Calculations on the (100) face of copper molybdate-III (4.6 Å film) with DFT-r2SCAN (remark: not the ground state) yield a total magnetic moment per atom of 0.17 μB per atom.
Calculations on La2NiTiO6 (space group P21/c) with DFT-r2SCAN yield a total magnetic moment per atom of 0.20 μB per atom.